Simulation summary

Within r²SCAN+SOC, InFe2Hf (space group P4/mmm) is found to have an average DOS within approximately ±0.2 eV of the Fermi level of 0.856 states/eV per atom, a highest spin magnetic moment among all atomic sites of 1.945 Bohr magnetons and a maximum absolute local orbital moment of 0.099 Bohr magnetons.

Within LDA, BaZn2Al (space group Cmcm) is found to have an average DOS within approximately ±0.2 eV of the Fermi level of 0.515 states/eV per atom.